an adlayer of NH on Al-terminated D023-ZrAl3(110), 1.47 nm² cell by RPBE//rev-vdW-DF2 (remark: not checked against measurements; the surface itself rearranges; at best metastable in rev-vdW-DF2) → integral formation energy per adsorbate at 16.3 nm⁻², NH₃(g)/H₂(g) references -0.03 eV
EtCp/Rh(100), cell cross-section 1.82 nm^2 by r2SCAN+rVV10//rev-vdW-DF2 (remark: not checked against measurements; a forced packing, past saturation; lies above a mixture of thinner and denser layers in rev-vdW-DF2) → integral formation energy per adsorbate at 3.3 nm⁻², CH₄(g)/H₂(g) references 5.64 eV